Computed values

a free-standing (101) film of 8 cation layers cut from polar orthorhombic (Pca21) ZrO2, polar axis c, 1×2 cell, with 3 × (OH⁻ added on the positive face and H⁺ added on the negative face) per 74 Å² cell by one-shot HSE06 on r2SCAN+rVV10 orbitals and geometries (remark: this method missed its lab check; sensitive to the arrangement of H; the k-mesh can miss a band edge) => ionization energy (IE) from the bulk VBM at the face with positive polarization charge 7.20 eV, IP (bulk VBM, P⁻ surface) 6.28 eV
freestanding HfO2 membrane with (001) faces and 4 cation layers, derived from the tetragonal P42/nmc polymorph, clean slab, indexed to a 3.6 × 3.6 × 5.2 Å bulk cell by HSE06 on r2SCAN+rVV10 geometries (remark: not checked against measurements; it may have no barrier to the lower form; only metastable; the k-mesh can miss a band edge) => ionization energy averaged over both surfaces 8.42 eV, χ (mean of both faces) 3.03 eV, calculated band-gap energy (counting any surface states) 5.39 eV
slab model of the monoclinic Hf0.5Zr0.5O2 (010) surface (P21/c, free-standing, 6 cation layers), Hf and Zr alternating plane by plane, 1 surface O swapped one-for-one for NH on each side of a cell of area 27 Å² by HSE06 on r2SCAN+rVV10 geometries (remark: this method missed its lab check; sensitive to the arrangement of H; the k-mesh can miss a band edge) => average bulk-referenced IP of the two surfaces 7.76 eV